First-principles data

At the MEAM (force field) level, Co$_5$FeNi$_{12}$ [Cmmm] (remark: without LO-TO splitting) shows a highest-frequency Γ mode without LO–TO splitting of 318 cm⁻¹.
According to PBEsol, the (11-20) surface of Ti4ZnGeC2 [P-6m2] (4.6 Å film) has a mean density of states in a window of roughly ±0.2 eV centred on E$_F$ of 0.646 states/eV per atom.
At the MACE-MPA-0 (machine-learned potential) level, a neutral titanium monovacancy (V$_{Ti}$) in CoTi$_2$W [P4/mmm] (relative to the pure elements, supercell of 32 atoms) shows a formation energy of 3.2 eV.
According to PBEsol, Pt substituting for Au in Ta2AuAl [Immm] (1 in 9) (remark: doubtful: it relaxed to a cell whose proportions differ from the given one's by over 8%) has a substitution energy E$_{sub}$ of -0.9 eV.
According to PBEsol, the In$_2$Ni$_2$Sr(001) surface [C2/m] (d$_{slab}$ = 9.6 Å) (remark: doubtful) has a mean density of states in a window of roughly ±0.2 eV centred on E$_F$ of 0.749 states/eV per atom.
According to r²SCAN+D3(BJ), a sheet of Li2TeI6 [R-3] (1 layer) has a directional harmonic mean hole mass ⟨1/m$_h$*⟩⁻¹ of 1.853 m_0.
According to MACE-MPA-0+D3(BJ) (machine-learned potential), Cd$_3$O$_{14}$PbTa$_4$ [R$\bar{3}$m] has a formation energy from the elements of -2.5 eV per atom.
At the PBEsol level, Ba$_4$Co$_2$Cu$_4$O$_4$SSe$_3$ [Amm2] shows a volumetric mass density of 6.720 g/cm^3, a nearest-neighbor distance averaged over all atoms of 2.310 Å, a lattice constant a of 5.534 Å, a b-axis length of 5.535 Å, a c-axis length of 20.24 Å and a mean S–neighbor distance (4 nearest neighbors) of 2.337 Å.